Computed values

## AuBr3ClKRb (Pm)
r2SCAN meta-GGA results
mean Rb–neighbor distance (8 nearest neighbors): 3.482 angstrom
mean K–neighbor distance (8 nearest neighbors): 3.374 angstrom